crystal  symmetry  system  method  calculated band gap E_g [eV]
Ca3La4  I4/mmm  (101) surface, 7.4 Å film  BLYP  0.0